PdCoB [Fmmm]
functional: revPBE
density of states within about 0.2 eV of the Fermi level: 0.881 states/eV per atom
spin polarisation near the Fermi level: -49.51 %
largest spin moment on one atom: 1.120 μB

PbSiTa2 [Pmn2_1, No. 31]
functional: PBE
density: 12.46 g/cm³
mean distance to the nearest neighbour: 2.580 Å
lattice constant a: 3.615 Å
lattice constant b: 7.477 Å
lattice constant c: 5.890 Å
mean distance from the Ta site to its first shell of neighbours: 2.720 Å